We ran transition-state theory on r²SCAN+rVV10 on dimethylbis(methylcyclopentadienyl)hafnium adsorbed on a full inhibitor layer of acetylacetone (enol) (bound by Hacac + OH* → C5H7O2* + H2O; 3.3 per nm²) on a-HfO<sub>2</sub> slab with 6.7 surface OH per nm² (1.19 nm² supercell, gas pressure 10 Pa) (remark: not checked against measurements; one patch of a glass that a learned potential made; with estimated vibrations) and found that its log₁₀ of the equilibrium fractional surface coverage of the undissociated molecule at 250 °C, reactions excluded is -8.6.

When (cyclopentadienyl)trimethoxohafnium adsorbed on a full inhibitor layer of acetic acid (bound by AcOH → C2H3O2* + ½ H2; 7.4 per nm²), less one molecule per cell, on clean W(110) surface (1.48 nm² supercell, gas pressure 10 Pa) is calculated with transition-state theory on r²SCAN+rVV10 (remark: not checked against measurements; with estimated vibrations), the log₁₀ of the equilibrium fractional surface coverage of the undissociated molecule at 250 °C, reactions excluded is -10.7.

When bis(ethylcyclopentadienyl)ruthenium adsorbed on a full inhibitor layer of benzoic acid (bound by PhCOOH → C7H5O2* + ½ H2; 1.9 per nm²), less one molecule per cell, on bare Ru(0001) (1.57 nm² cell, gas at 10 Pa) is calculated with transition-state theory on rev-vdW-DF2//r²SCAN+rVV10 (remark: not checked against measurements; the inhibitors move aside, over an unknown barrier; with estimated vibrations), the log₁₀ of the equilibrium fractional surface coverage of the undissociated molecule at 250 °C, reactions excluded is 0.0.

When SiH2I2 adsorbed on a full inhibitor layer of (dimethylamino)trimethylsilane (bound by SiMe3(NMe2) + H* → SiC3H9* + C2H7N; 2.8 per nm²), less one molecule per cell, on a-SiO<sub>2</sub> slab with 4.1 surface OH per nm² (1.45 nm² supercell, gas pressure 10 Pa) is calculated with transition-state theory on HSE06-D3(BJ)//r²SCAN+rVV10 (remark: not checked against measurements; one patch of a glass that a learned potential made; the slab has a lower form; with estimated vibrations), the log₁₀ of the equilibrium fractional surface coverage of the undissociated molecule at 400 °C, reactions excluded is -8.6.

We ran transition-state theory on rev-vdW-DF2//r²SCAN+rVV10 on (ethylcyclopentadienyl)(pyrrolyl)ruthenium adsorbed on a full inhibitor layer of butanethiol (bound by BuSH → C4H9S* + ½ H2; 5.6 per nm²), less one molecule per cell, on clean (100) surface of TiN (1.78 nm² supercell, gas pressure 10 Pa) (remark: not checked against measurements; the reference layer relaxed to a lower form; with estimated vibrations) and found that its log₁₀ of the equilibrium fractional surface coverage of the undissociated molecule at 250 °C, reactions excluded is -10.3.

We ran transition-state theory on rev-vdW-DF2//r²SCAN+rVV10 on tricarbonyl(trimethylenemethane)ruthenium adsorbed on a full inhibitor layer of pivalic acid (bound by tBuCOOH → C5H9O2* + ½ H2; 3.4 per nm²), less one molecule per cell, on clean Cu(111) surface (1.48 nm² supercell, gas pressure 10 Pa) (remark: not checked against measurements; the inhibitors move aside, over an unknown barrier; with estimated vibrations) and found that its log₁₀ of the equilibrium fractional surface coverage of the undissociated molecule at 250 °C, reactions excluded is -10.7.